DFT results

## bare amorphous InGaZnO₄ substrate, surface Zn atom (bonded to H and 3 O; 1.7 Å below the adsorbate-free surface's top heavy atom) beside intact adsorbed SiHMe3, coverage = 0.86/nm2
HSE06 ΔSCF on r2SCAN+rVV10 geometries results
remark: its lab check passed, but had no case like this; one small patch, and a learned potential made the glass; its calibration, in a metal, may not carry over; at best metastable, as a reacted form is lower
Zn 2p3/2 BE (vs. E_vac of the adsorbate-free surface, one-point calibration to experiment): 1027.81 eV

## (0001) face of wurtzite-structure ZnO after hydroxylation, carrying 5.6 OH bridges per nm², surface Zn atom (bonded to 4 O; 1.3 Å below the adsorbate-free surface's top heavy atom; one of 3 alike) beside reacted GaMe3 (split into C2H6Ga (on O) and CH3 (on Zn)), coverage = 0.92/nm2
r2SCAN ΔSCF on r2SCAN+rVV10 geometries results
remark: its lab check passed, but had no case like this; the slab has an unscreened polarization field; the slab's own field lowers the top's lines by roughly 0.2 eV against the substrate's; its calibration, in a metal, may not carry over; other products may be lower
Zn 2p3/2 BE (vs. E_vac of the adsorbate-free surface, one-point calibration to experiment): 1024.70 eV